First-principles data

[r2SCAN, of the electrons alone, at long wavelengths] LuAlF6 (P21/c): refractive index = 1.402, birefringence = 0.001
[r2SCAN+rVV10] trigonal Zr₇P₆Te₂ (P-3m1): ω_p (maximum over directions) = 4.28 eV, plasma frequency spread Δω_p (max − min) = 2.96 eV